{"compound": "Sc4AlSiNO8", "space_group": "P2_1/c", "method": "BLYP", "remark": "doubtful: it includes the strain energy of another functional's geometry", "energy of formation [eV per atom]": -3.38}